## tmm adsorbed on Si-terminated tetragonal MoSi2(112), tmm: trimethylenemethane
rev-vdW-DF2 results
q$_{ads}$ (Bader): -1.12 e
ΔΦ upon adsorption (1 adsorbate per 1.24 nm²): -0.31 eV
highest-frequency harmonic mode of the adsorbate: 3133 cm-1

## CCHCHCHC on Al/Co-terminated CoAl(110)
rev-vdW-DF2 results
q$_{ads}$ (Bader): -1.63 e
ΔΦ upon adsorption (1 adsorbate per 0.91 nm²): -0.55 eV
highest-frequency harmonic mode of the adsorbate: 3068 cm-1

## atomic F adsorbed on hydroxylated wurtzite ZnO(0001), with 5.6 bridging OH per nm², coverage 0.92 per nm²
r2SCAN+rVV10 results
remark: a self-trapped state could be lower; the gap nearly closes, so it's sensitive to the cell and method; the slab has an unscreened polarization field
adsorbate net charge from Bader analysis: -0.80 e
adsorption-induced vacuum level shift: 0.48 eV
adsorbate spin magnetic moment from Hirshfeld partitioning (absolute value): 0.00 μB

## AuMe3(PMe3) adsorbed on α-cristobalite SiO2(101) with 4.9 single silanols per nm², coverage 0.61 per nm², intact
r2SCAN+rVV10 results
adsorbate net charge from Bader analysis: 0.05 e
adsorption-induced vacuum level shift: -0.59 eV

## SiH$_3$ adsorbed on the clean C54 TiSi$_2$(001) surface, coverage 0.64 per nm², intact
r2SCAN+rVV10 results
remark: the thin slab distorts; the surface is metastable, as it has a lower form
adsorbate net charge from Bader analysis: -0.56 e
ΔWF on adsorption: 0.16 eV
adsorbate spin magnetic moment from Hirshfeld partitioning (absolute value): 0.00 μB

## HCl adsorbed on β-Si3N4(0001) with 6.0 OH and 6.0 NH per nm², coverage 0.67 per nm², intact
r2SCAN+rVV10 results
remark: the surface is metastable, as it has a lower form
adsorbate net charge from Bader analysis: -0.02 e
adsorption-induced vacuum level shift: 0.08 eV

## cyclo[C(C(C)(CH2))CH(O)CC(C)CHCH] adsorbed on Ru(0001)
rev-vdW-DF2 results
q$_{ads}$ (Bader): -1.95 e
ΔΦ upon adsorption (1 adsorbate per 1.59 nm²): -0.40 eV
highest-frequency harmonic mode of the adsorbate: 3102 cm-1

## atomic phosphorus adsorbed on CoSi$_2$(110) exposing both Co and Si atoms
rev-vdW-DF2 results
q$_{ads}$ (Bader): -0.78 e
ΔΦ upon adsorption (1 adsorbate per 1.21 nm²): -0.02 eV
highest-frequency harmonic mode of the adsorbate: 344 cm-1